When the N_Si-V_Si associate in c-silicon (charge 0, Cs symmetry, local vibrational mode: the highest of 2) is calculated with RPBE at r2SCAN's lattice, the harmonic vibrational frequency (64-site supercell, single k-point) is 652 cm⁻¹.
We ran PBEsol at r2SCAN's lattice on the N_O-Na_i associate in low quartz (silica) (charge +1, C1 symmetry, local vibrational mode: the highest of 2, an asymmetric Si-N-Si stretch, in a phonon gap) (remark: its lab check passed, but had no case like this) and found that its wave number within the harmonic approximation is 1007 cm⁻¹.